Simulation summary

* pristine molybdenum (110) substrate, surface Mo atom (bonded to 10 Mo, and to S of the adsorbate; level with the adsorbate-free surface's top heavy atom) beside intact adsorbed thiophene, coverage 0.89 × 10¹⁴ cm⁻²: RPBE ΔSCF on r2SCAN+rVV10 geometries (remark: its lab check passed, but had no case like this; at best metastable, as a reacted form is lower) binding energy E_b of the molybdenum 3d5/2 level with respect to the Fermi energy after calibration to one experimental line 227.71 eV, Mo 3d5/2 BE shift from the substrate signal -0.18 eV